Al4PAsSb2 [Pmm2] by PET-OMat-S (machine-learned potential) => E_f -0.30 eV per atom
La4RuIr [Cmmm] by HSE06 hybrid DFT (remark: doubtful: it includes the strain energy of another functional's geometry) => E_f -0.51 eV per atom
In4Al2P3Sb3 [P3m1] by r2SCAN meta-GGA => E_f -0.30 eV per atom
Ta2AgBr12 [P-1] by r2SCAN+D3(BJ) => E_f -1.10 eV per atom
MgZnRh2N2 [P4/mmm] by DFT (PBEsol) => E_f -0.05 eV per atom
Cu2ZnGeTe2Se2 [P1] by r2SCAN meta-GGA => E_f -0.32 eV per atom
Hf4RhIn [P4/mmm] by DFT-LDA (remark: doubtful: it includes the strain energy of another functional's geometry) => E_f -0.40 eV per atom
Rh3Ni2 [C2/m] by HSE06 hybrid DFT => E_f 0.12 eV per atom
Mg4LaAg [P4/mmm] by SCAN+rVV10 => E_f -0.14 eV per atom
ZrPt8 [I4/mmm] by r2SCAN+SOC => E_f -0.51 eV per atom
TiRuAl2 [F-43m] by PET-OMat-S (machine-learned potential) => E_f -0.56 eV per atom
InAlSe3 [Cc] by PET-OMat-S (machine-learned potential) => E_f -0.69 eV per atom
Ca3W2As6 [I4/mmm] by HSE06 hybrid DFT => E_f -0.42 eV per atom
V5Pt3 [P-4m2] by r2SCAN meta-GGA => E_f -0.48 eV per atom
TiNbMoPt [F-43m] by AM05 => E_f -0.41 eV per atom
Ta2WB6 [R-3m] by AM05 => E_f -0.58 eV per atom
RbAg2H2F [I4/mmm] by HSE06 hybrid DFT => E_f -0.46 eV per atom
MoNi2 [Cmcm] by SCAN (remark: doubtful: it includes the strain energy of another functional's geometry) => E_f -0.04 eV per atom
CdSc3C [Pm-3m] by MACE-MPA-0 (machine-learned potential) => E_f -0.50 eV per atom
CuBiZrS4 [Imma] by PET-OMat-S (machine-learned potential) => E_f -0.82 eV per atom
TiNbSi [P4/nmm] by PET-OMat-S (machine-learned potential) => E_f -0.53 eV per atom
RbMgSbI6 [P312] by r2SCAN+D3(BJ)-ATM => E_f -1.18 eV per atom
GaB2P3 [P3m1] by LAK => E_f -0.25 eV per atom
Ta3Ir2NiZnAl2 [Amm2] by HSE06 hybrid DFT => E_f -0.62 eV per atom
HfSi [Cmcm] by RPA@r2SCAN => E_f -0.74 eV per atom [expt.: HfSi (Pnma): formation enthalpy = -34 kcal/mol (298 K, listed as formation energy)]
Fe7Co [R-3m] by AM05 (remark: doubtful: it includes the strain energy of another functional's geometry) => E_f 0.02 eV per atom
Cu2SnSb [R-3m] by r2SCAN meta-GGA => E_f 0.22 eV per atom
Mg2SnS3 [P-3m1] by DFT (PBEsol) => E_f -1.09 eV per atom
MgCd2HgO4 [R3m] by DFT-LDA (remark: doubtful: it includes the strain energy of another functional's geometry) => E_f -1.28 eV per atom
Rb2SeBr4I2 [C2/m] by HSE06 hybrid DFT (remark: doubtful: it includes the strain energy of another functional's geometry) => E_f -0.93 eV per atom
Pb3ZnSe2Te2 [Amm2] by r2SCAN meta-GGA => E_f -0.53 eV per atom
FeNi5 [Cmmm] by MACE-MPA-0 (machine-learned potential) => E_f -0.06 eV per atom